Computed values

| Formula | System | Functional | Remark | Minimum pseudocubic lattice parameter [Å] | Intermediate axis length of the pseudocubic unit cell [Å] | Longest pseudocubic axis [Å] |
|---|---|---|---|---|---|---|
| P42/nmc-phase HfO$_{2}$ whose cation sites are 12.5% Sc and whose O sites are 3.12% vacant, the vacancies compensating the dopant | on a (001) polar-phase template at -2% epitaxial strain, in its own energetically favored orientation, one Hf$_{28}$Sc$_{4}$O$_{62}$ quasirandom configuration | DFT (PBEsol) | not checked against measurements; the tetragonal cell is distorted, and is tetragonal only on average | 4.927 | 5.098 | 5.150 |
| monoclinic (P21/c) ZrO2 with Al on 12.5% of the cation sites and compensating vacancies on 3.12% of the O sites, with the dopants filling adjacent cation planes in turn, normal to the polar phase's a axis | unstrained Zr$_{28}$Al$_{4}$O$_{62}$ supercell | DFT (LDA) | not checked against measurements | 5.075 | 5.113 | 5.183 |
| antipolar orthorhombic (Pbca) ZrO2 with Ge on 6.25% of the cation sites | stress-free, one quasi-random Zr30Ge2O64 cell | DFT (PBEsol) | not checked against measurements | 5.016 | 5.057 | 5.218 |
| monoclinic HfO$_{2}$ of space group P21/c doped with La (12.5% of cation sites) and Ge (6.25% of cation sites), compensated by vacancies on 3.12% of O sites | fully relaxed, single Hf$_{26}$La$_{4}$Ge$_{2}$O$_{62}$ SQS | DFT (r2SCAN) | not checked against measurements; the monoclinic phase is strongly distorted | 5.167 | 5.176 | 5.380 |
| P21/c Hf$_{0.5}$Zr$_{0.5}$O$_{2}$ with 12.5% of the cations replaced by Ce | fully relaxed, single Hf$_{14}$Zr$_{14}$Ce$_{4}$O$_{64}$ SQS | hybrid DFT (HSE06) | not checked against measurements | 5.197 | 5.211 | 5.373 |
| La,Mo co-doped antipolar orthorhombic Pbca HfO$_{2}$ with 12.5% La and 6.25% Mo on the cation sites | fully relaxed, single Hf$_{26}$La$_{4}$Mo$_{2}$O$_{64}$ SQS | r2SCAN+rVV10 | not checked against measurements | 5.079 | 5.123 | 5.287 |
| antipolar orthorhombic (Pbca) Hf0.5Zr0.5O2 with La on 6.25% of the cation sites and compensating vacancies on 1.56% of the O sites | clamped to the polar phase's (001) plane at 0% biaxial strain, in its own lowest orientation, one quasi-random Hf15Zr15La2O63 cell | DFT (LDA) | not checked against measurements | 5.022 | 5.048 | 5.225 |
| P21/c monoclinic phase of ZrO$_{2}$ with Al dopants at 12.5% of cation sites and charge-neutralizing O vacancies at 3.12% of sites | fully relaxed, single Zr$_{28}$Al$_{4}$O$_{62}$ SQS | r2SCAN+rVV10 | not checked against measurements | 5.068 | 5.185 | 5.256 |
| ZrO$_{2}$:Ga,F (P21/c monoclinic) with 3.12% cation-site Ga and 1.56% anion-site F | fully relaxed, single Zr$_{31}$GaO$_{63}$F SQS | DFT (r2SCAN) | not checked against measurements | 5.153 | 5.207 | 5.344 |
| antipolar orthorhombic (Pbca) HfO2 with Al on 3.12% of the cation sites, Gd on 3.12% of the cation sites and compensating vacancies on 1.56% of the O sites | stress-free, one quasi-random Hf30AlGdO63 cell | DFT (r2SCAN) | not checked against measurements | 5.015 | 5.075 | 5.226 |
| ZrO$_{2}$:Y,F (P21/c monoclinic) with 3.12% cation-site Y and 1.56% anion-site F | fully relaxed, single Zr$_{31}$YO$_{63}$F SQS | DFT (PBEsol) | not checked against measurements | 5.141 | 5.215 | 5.307 |
| antipolar orthorhombic (Pbca) Hf0.5Zr0.5O2 with La on 12.5% of the cation sites and Nb on 12.5% of the cation sites | stress-free, one quasi-random Hf12Zr12La4Nb4O64 cell | DFT (PBEsol) | not checked against measurements | 5.072 | 5.124 | 5.270 |
| P42/nmc-phase Hf$_{0.5}$Zr$_{0.5}$O$_{2}$ whose cation sites are 3.12% Be and whose O sites are 1.56% vacant, the vacancies compensating the dopant | on a (001) polar-phase template at 0% epitaxial strain, in its own energetically favored orientation, one Zr$_{16}$Hf$_{15}$BeO$_{63}$ quasirandom configuration | DFT (r2SCAN) | not checked against measurements; the tetragonal cell is distorted, and is tetragonal only on average | 5.049 | 5.079 | 5.261 |
| P21/c monoclinic phase of ZrO$_{2}$ with La dopants at 6.25% of cation sites and charge-neutralizing O vacancies at 1.56% of sites | on a (111) polar-phase template at +2% epitaxial strain, in its own energetically favored orientation, one Zr$_{30}$La$_{2}$O$_{63}$ quasirandom configuration | DFT (PBEsol) | not checked against measurements | 4.999 | 5.155 | 5.354 |
| P42/nmc-phase ZrO$_{2}$ whose cation sites are 6.25% Y and whose O sites are 1.56% vacant, the vacancies compensating the dopant | on a (111) polar-phase template at +2% epitaxial strain, in its own energetically favored orientation, one Zr$_{30}$Y$_{2}$O$_{63}$ quasirandom configuration | DFT (PBEsol) | not checked against measurements; the tetragonal cell is distorted, and is tetragonal only on average | 5.119 | 5.128 | 5.222 |
| tetragonal (P42/nmc) HfO2 with Er on 6.25% of the cation sites and compensating vacancies on 1.56% of the O sites | clamped to the polar phase's (001) plane at -2% biaxial strain, in its own lowest orientation, one quasi-random Hf30Er2O63 cell | r2SCAN+rVV10 | not checked against measurements | 4.931 | 5.112 | 5.139 |
| charge-compensated Sc-doped Hf$_{0.5}$Zr$_{0.5}$O$_{2}$, space group Pbcn (No. 60), 6.25% cation-site doping, 1.56% of O sites vacant | on a (001) polar-phase template at -2% epitaxial strain, in its own energetically favored orientation, one Hf$_{15}$Zr$_{15}$Sc$_{2}$O$_{63}$ quasirandom configuration | DFT (r2SCAN) | not checked against measurements | 4.950 | 5.152 | 5.740 |
| monoclinic ZrO$_{2}$ of space group P21/c doped with La (6.25% of cation sites) and Al (6.25% of cation sites), compensated by vacancies on 3.12% of O sites | fully relaxed, single Zr$_{28}$La$_{2}$Al$_{2}$O$_{62}$ SQS | DFT (PBEsol) | not checked against measurements | 5.155 | 5.212 | 5.271 |
| 12.5 cat.% Ce-doped tetragonal ZrO$_{2}$ (P42/nmc), dopants filling adjacent cation planes in turn normal to the polar-phase c axis | unstrained Zr$_{28}$Ce$_{4}$O$_{64}$ supercell | DFT (LDA) | - | 5.075 | 5.082 | 5.138 |
| P21/c HfO$_{2}$ with 3.12% of the cations replaced by C | fully relaxed, single Hf$_{31}$CO$_{64}$ SQS | DFT (LDA) | not checked against measurements | 5.069 | 5.120 | 5.234 |
| Gd-doped antipolar orthorhombic Pbca ZrO$_{2}$ with 6.25% Gd on the cation sites and 1.56% charge-compensating O vacancies on the O sites | on a (001) polar-phase template at -3% epitaxial strain, in its own energetically favored orientation, one Zr$_{30}$Gd$_{2}$O$_{63}$ quasirandom configuration | DFT (PBEsol) | not checked against measurements | 4.924 | 5.104 | 5.315 |
| antipolar orthorhombic (Pbca) Hf0.5Zr0.5O2 with Ga on 6.25% of the cation sites and compensating vacancies on 1.56% of the O sites | clamped to the polar phase's (111) plane at 0% biaxial strain, in its own lowest orientation, one quasi-random Hf15Zr15Ga2O63 cell | DFT (r2SCAN) | not checked against measurements | 5.014 | 5.081 | 5.237 |
| P42/nmc-phase Hf$_{0.5}$Zr$_{0.5}$O$_{2}$ whose cation sites are 18.8% Er and whose O sites are 4.69% vacant, the vacancies compensating the dopant | fully relaxed, single Hf$_{13}$Zr$_{13}$Er$_{6}$O$_{61}$ SQS | hybrid DFT (HSE06) | not checked against measurements; the tetragonal cell is distorted, and is tetragonal only on average; nearer to cubic than to tetragonal | 5.128 | 5.138 | 5.139 |
| P21/c monoclinic phase of Hf$_{0.5}$Zr$_{0.5}$O$_{2}$ with Eu dopants at 6.25% of cation sites and charge-neutralizing O vacancies at 1.56% of sites | fully relaxed, single Hf$_{15}$Zr$_{15}$Eu$_{2}$O$_{63}$ SQS | DFT (r2SCAN) | not checked against measurements | 5.163 | 5.226 | 5.334 |